With DD-RSH-CAM, we obtain for substitutional tantalum on the titanium site in rhombohedral barium titanate a distance from the Ta atom to its nearest neighbour, O (charge +1) of 1.93 Å, a displacement of the Ta atom from the lattice site (charge +1) of 0.13 Å, a distance from the Ta atom to its nearest neighbour, O (charge 0) of 1.94 Å and a displacement of the Ta atom from the lattice site (charge 0) of 0.13 Å.